Q: What does r²SCAN give for an O atom (bonded to 2 In and 2 Zn; 3.53 Å from the defect) at an O vacancy holding two H (charge +2; as one H on metal and a hydroxyl; the missing O was bonded to 1 In, 1 Ga and 1 Zn; nearest metals In at 2.0 Å, Ga at 2.0 Å, Zn at 2.5 Å, Zn at 2.9 Å and Ga at 2.9 Å) in amorphous InGaZnO4 (cooled at 3 K/ps) (remark: not checked against measurements; a learned potential made the glass; without the cell's charged background, about 0.2 eV higher per unit of positive charge; with the core hole its sign may differ)?
A: The initial-state chemical shift of the O 1s binding energy from its mean in the defect-free film is -0.41 eV and the initial-state O 1s core-level binding energy shift relative to the same atom in the defect-free structure is 0.06 eV.